Simulation summary

CrFe3Sb4 (chromium iron antimonide) in P-3m1; WC; DOS near EF (about ±0.4 eV): 1.138 states/eV per atom; spin polarisation in the vicinity of the Fermi level: -43.98 %; maximum local spin moment: 3.250 μB
Zr-Rh-Au compound Zr2Rh2Au in P4/mbm, (100) surface, t_film = 7.3 Å; optB86b-vdW (remark: doubtful: the cells may differ in a second way, such as a distortion that only some of them made, so their differences needn't come from the stated change); work function: 4.1 eV